DFT results

compound & theory & W_sep [J m⁻²] & closest atomic contact across the interface [Å] & dipole-induced potential shift at the interface [eV] \\
\hline
tetragonal Si3Ge(112) [diamond structure (110)]/fluorite CaF2(110) interface & r2SCAN+rVV10 & 0.85 & 1.79 & 3.37 \\